Relaxed structures from a DFT study of F on As's site in Ga3AlAs4 (P-43m)

They can include metastable forms and reference structures, such as a clean host or a free molecule. Learned potentials proposed many of the starting structures, and made any amorphous part.

A periodic cell (Al6As23FGa18, charge -1, atomic moments summing to 0.6 μB), relaxed in r2SCAN with forces of up to 0.19 eV/Å left:
48
Lattice="-5.6712 -5.6712 5.6712 -5.6712 5.6712 5.6712 -5.6712 0 -11.3425" pbc="T T T"
Ga -8.563 -0.115 -8.417
As -7.13 1.345 -7.032
As -9.848 -1.584 -6.919
Al -5.593 -0.069 -5.708
Al -11.283 -0.045 -5.674
Ga -8.483 2.859 -5.615
Ga -8.518 -3.267 -5.278
F -11.211 -4.341 -4.313
As -7.006 -1.479 -4.3
As -9.893 1.394 -4.246
As -12.783 4.184 -4.189
Ga -8.412 -0.052 -2.905
Ga -2.82 -0.027 -2.865
Ga -11.546 -2.82 -2.771
Ga -14.151 0.035 -2.752
Ga -11.273 2.827 -2.78
As -9.801 4.355 -1.554
As -9.831 -1.538 -1.521
As -4.204 -1.426 -1.397
As -12.673 1.4 -1.375
As -7.056 1.401 -1.437
As -15.612 -1.308 -1.269
Al -11.258 -0.1 -0.074
Ga -8.506 2.861 -0.069
Ga -8.41 -2.912 -0.037
Al -5.642 0.01 0.016
Al -0.167 0.091 0.135
As -9.887 -4.277 1.382
As -12.696 -1.403 1.414
As -7.057 -1.436 1.409
As -9.882 1.394 1.368
As -7.058 4.232 1.405
As -4.234 1.408 1.49
Ga -14.224 0.352 2.45
Ga -11.31 -2.851 2.802
Ga -8.472 -0.003 2.814
Ga -11.281 2.827 2.844
Ga -5.629 -2.81 2.882
Ga -5.645 2.885 2.911
As -7.113 -4.249 4.22
As -9.903 -1.425 4.24
As -12.692 1.366 4.204
As -7.055 1.394 4.278
Ga -8.528 -2.863 5.668
Al -11.315 -0.012 5.663
Ga -8.496 2.788 5.701
As -7.134 -1.396 7.076
As -9.926 1.39 7.132
